First-principles data

A missing Mg atom next to Ti incorporated on the Mg sublattice in rock-salt MgO (charge -2, spin 1, about C2v symmetry, nucleus: O with 5 Mg at 2.07 to 2.13 Å and 1 Ti at 2.21 Å, 2.21 Å from the atom with the most spin, mean of 2 alike) was studied in r2SCAN on HSE06 geometries (remark: in a test radical the isotropic part was over 25% off the all-electron value), where its isotropic hyperfine interaction with the oxygen-17 nucleus equals -0.57 MHz and its anisotropic part b of the ¹⁷O hyperfine interaction (A∥ = a$_{iso}$ + 2b) equals -1.55 MHz.
Within PBEsol on HSE06 geometries, Hf on Y's site next to interstitial O in cubic Y2O3 (Ia-3) (charge 0, spin 1/2, on the Y site with 6 O at a mean 2.28 Å, about C1 symmetry, nucleus: O with 1 Hf at 2.14 Å and 3 Y at 2.22 to 2.34 Å, 2.51 Å from the atom with the most spin) (remark: this charge is never the stable one) is found to have an isotropic hyperfine interaction with the oxygen-17 nucleus of -3.22 MHz, an anisotropic part b of the ¹⁷O hyperfine interaction (A∥ = a$_{iso}$ + 2b) of -5.19 MHz, an electric quadrupole interaction constant eQV_zz/h of O-17 of -1.64 MHz and a site spin magnetisation (Voronoi-cell integration) of 0.030 electrons.
A missing O atom next to Y incorporated on the Al sublattice in sapphire (Al$_{2}$O$_{3}$) (charge -1, spin 1/2, about C1 symmetry, nucleus: O with 4 Al at 1.84 to 2.07 Å, 3.19 Å from the atom with the most spin) was studied in DD-PBE0 on HSE06 geometries, where its isotropic hyperfine interaction with the oxygen-17 nucleus equals -51.9 MHz, its anisotropic part b of the ¹⁷O hyperfine interaction (A∥ = a$_{iso}$ + 2b) equals -6.09 MHz, its electric quadrupole interaction constant eQV_zz/h of O-17 equals 2.51 MHz and its site spin magnetisation (Voronoi-cell integration) equals 0.053 electrons.
H in an interstitial position next to La incorporated on the Hf sublattice in ordered Hf$_{0.5}$Zr$_{0.5}$O$_{2}$ (#7) (polar orthorhombic phase, Hf and Zr in alternate (001) planes, charge +1, spin 1/2, about C1 symmetry, nucleus: O with 1 O at 2.07 Å, 1 Hf at 2.09 Å, 1 Zr at 2.11 Å and 1 La at 2.31 Å, with the most spin) was studied in PBEsol on HSE06 geometries (remark: a lower, rearranged state exists), where its isotropic hyperfine interaction with the oxygen-17 nucleus equals -38.5 MHz, its anisotropic part b of the ¹⁷O hyperfine interaction (A∥ = a$_{iso}$ + 2b) equals -69.3 MHz, its electric quadrupole interaction constant eQV_zz/h of O-17 equals -6.66 MHz and its site spin magnetisation (Voronoi-cell integration) equals 0.432 electrons.